Calculated properties

[HSE06] Sc8As3Se4 in C2/m, point defect Ga(As) (site 2 of 2), site fraction 1/6 (remark: doubtful: it includes the strain energy of another functional's geometry): substitution energy = 2.12 eV
[PET-OMat-S (machine-learned potential)] InAlGa2P3As in Pm: transverse speed of sound in a polycrystal = 3.131 km/s, elastic Debye temperature = 364.8 K